Simulation summary

Q: What does r²SCAN+rVV10 with HSE06 band edges give for the AuSn (10-10) (P6_3/mmc)/AgAlSe2 (110) (I-42d) interface (remark: this method failed a lab check: a barrier's change between two metals on one substrate)?
A: The Ec − EF at the interface is 0.886 eV and the EF − Ev at the interface is 1.43 eV.

Q: What does r²SCAN+rVV10 with HSE06 band edges give for the Cu (110) (Fm-3m)/InAs (110) (F-43m) interface (remark: this method failed a lab check: a barrier's change between two metals on one substrate)?
A: The Ec − EF at the interface is -0.477 eV and the EF − Ev at the interface is 0.768 eV.
Experiment gives Cu on InAs a Schottky barrier for holes of 0.38 eV ((110) face, 80 K, p-type, atomically clean or etched surface).

Task: estimate the r²SCAN+rVV10 with HSE06 band edges result for the NbPd3 (001) (I4/mmm)/WSe2 (0001) (P6_3/mmc) interface (remark: this method failed a lab check: a barrier's change between two metals on one substrate).
Answer: Ec − EF at the interface 0.667 eV and EF − Ev at the interface 0.749 eV

Q: What does r²SCAN+rVV10 with HSE06 band edges give for Fm-3m Al(100) on I-42d CdSiAs2(110) (remark: this method failed a lab check: a barrier's change between two metals on one substrate)?
A: The Ec − EF at the interface is 0.621 eV and the EF − Ev at the interface is 0.833 eV.